Computed values

Task: estimate the RPBE//rev-vdW-DF2 result for the reaction Ru(CH2CHCH2)2(cod)* → Ru(CH2CHCH2)(cod)* + CH2CHCH2* on Ru(0001) precovered with 7.5 NH per nm² (1.59 nm² cell, cod: 1,5-cyclooctadiene) (remark: the layer has a lower arrangement that the search missed; it binds differently on the clean surface; the clean surface's value is doubtful).
Answer: difference in gas-referenced transition-state energy between the covered and clean surfaces (covered − clean) 1.26 eV

Q: What does RPBE//rev-vdW-DF2 give for HCHO* decomposition to HCO* and H* on the (110) face of molybdenum carrying 2.3 acetylacetonate groups per square nanometer (1.75 nm² cell, acac: acetylacetonate) (remark: the layer has a lower arrangement that the search missed; the clean surface's cell may differ in width)?
A: The difference in gas-referenced transition-state energy between the covered and clean surfaces (covered − clean) is 0.47 eV.